Computed values

Compound, Space group, System, Functional, Result
strontium hafnate(001), "Pnma, No. 62", 5.7 Å slab, r²SCAN, mean nearest-neighbour (NN) spacing 2.073 Å; slab thickness between the outermost nuclei 4.735 Å; closest atom–atom distance 1.933 Å
HfTiSi4, P2/c, "(001) surface, 6.0 Å film", GGA-PBEsol, mean nearest-neighbour (NN) spacing 2.487 Å; slab thickness between the outermost nuclei 4.909 Å; closest atom–atom distance 2.424 Å
HfZr₂SnS₈, "Cm, No. 8", "ultrathin sheet, 2L", r²SCAN+D3(BJ), mean nearest-neighbour (NN) spacing 2.542 Å; vertical distance between the top and bottom atoms 8.979 Å; mean spacing of neighbouring layers 5.925 Å
cobalt aluminide(010), "C2/m, No. 12", 3.9 Å slab, GGA-PBE, mean nearest-neighbour (NN) spacing 2.404 Å; slab thickness between the outermost nuclei 2.388 Å; closest atom–atom distance 2.323 Å
HfTiGe₂Si₂(100), "C2, No. 5", 8.7 Å slab, GGA-PBEsol, mean nearest-neighbour (NN) spacing 2.577 Å; slab thickness between the outermost nuclei 6.655 Å; closest atom–atom distance 2.541 Å
cubic K2SiF6, Fm-3m, "(110) surface, 5.7 Å film", GGA-PBEsol, mean nearest-neighbour (NN) spacing 1.921 Å; slab thickness between the outermost nuclei 4.954 Å; closest atom–atom distance 1.685 Å
monoclinic GaAlO₃(100), -, 5.9 Å slab, GGA-PBE, mean nearest-neighbour (NN) spacing 1.855 Å; slab thickness between the outermost nuclei 4.063 Å; closest atom–atom distance 1.832 Å
BiSbS₃, "Cm, No. 8", "ultrathin sheet, 3L", PBE+D3(BJ), mean nearest-neighbour (NN) spacing 2.566 Å; vertical distance between the top and bottom atoms 24.34 Å; mean spacing of neighbouring layers 8.883 Å
In₂PSb(11-20), "R-3m, No. 166", 8.0 Å slab, GGA-PBE, mean nearest-neighbour (NN) spacing 2.749 Å; slab thickness between the outermost nuclei 6.312 Å; closest atom–atom distance 2.569 Å
CoFe, -, "(110)-cut slab, roughly 10 Å in thickness, outermost Fe sites occupied by Ag", GGA-PBEsol, mean nearest-neighbour (NN) spacing 2.382 Å; vertical distance between the top and bottom atoms 8.885 Å; separation between a replacement atom and the closest atom in the rest of the thin film 2.529 Å
Co₂NiSi₆(100), "I4/mmm, No. 139", 5.6 Å slab, r²SCAN, mean nearest-neighbour (NN) spacing 2.282 Å; slab thickness between the outermost nuclei 3.757 Å; closest atom–atom distance 2.267 Å
Ti₃Pb(0001), "P6₃/mmc, No. 194", 9.5 Å slab, GGA-PBEsol, mean nearest-neighbour (NN) spacing 2.784 Å; slab thickness between the outermost nuclei 7.835 Å; closest atom–atom distance 2.732 Å
TiAl₂, -, "(010)-cut slab, roughly 12 Å in thickness, outermost Al sites occupied by Ir", GGA-PBEsol, mean nearest-neighbour (NN) spacing 2.668 Å; vertical distance between the top and bottom atoms 10.20 Å; separation between a replacement atom and the closest atom in the rest of the thin film 2.559 Å
CoCu(11-20), "P-6m2, No. 187", 7.4 Å slab, GGA-PBEsol, mean nearest-neighbour (NN) spacing 2.353 Å; slab thickness between the outermost nuclei 6.114 Å; closest atom–atom distance 2.279 Å
NiFe(11-20), "R-3m, No. 166", 8.7 Å slab, GGA-PBEsol, mean nearest-neighbour (NN) spacing 2.406 Å; slab thickness between the outermost nuclei 7.365 Å; closest atom–atom distance 2.372 Å
InGaSSe, "P6₃mc, No. 186", "ultrathin sheet, 1 layer thick", r²SCAN+D3(BJ), mean nearest-neighbour (NN) spacing 2.491 Å; vertical distance between the top and bottom atoms 4.969 Å; a-axis lattice constant 3.803 Å